Simulation summary

* β-Mn-type Mo3Al2C, Mg dopant on a Mo site, sublattice concentration 1/12: HISS density of states within about 0.4 eV of the Fermi level 0.331 states/eV per atom